First-principles data

Crystal & Space group & Case & Method & net spin magnetization integrated over the cell [μ_B] & Maximum local spin moment [μ_B] \\
\hline
NaFeAlH6 & No. 149 & neutral vacant Na site, 72-atom cell & r2SCAN+rVV10 & 1 & 0.145 \\